cubic ReO3 (Pm-3m), at 10 GPa by DFT (PBEsol) -> lattice constant a 3.723 Å, density 7.535 g/cm³, mean distance to the nearest neighbour 1.862 Å, shortest distance from O to its first shell of neighbours 1.862 Å, longest distance from O to its first shell of neighbours 1.862 Å, change in volume -3.514 % [experimental value: ReO3 (Pm-3m) at ambient pressure: density = 7.43 g/cm³; ReO3 (ReO3 type, simple cubic, Pm-3m) at ambient pressure: a = 3.742 Å]
spinel Al2CdSe4, on the lattice of CdCr2Se4 by DFT (PBE) -> bulk modulus 72 GPa [experimental value: Al2CdSe4 (defect chalcopyrite, I-4): bulk modulus = 52.1 GPa (second-order Birch-Murnaghan fit, high-pressure X-ray diffraction)]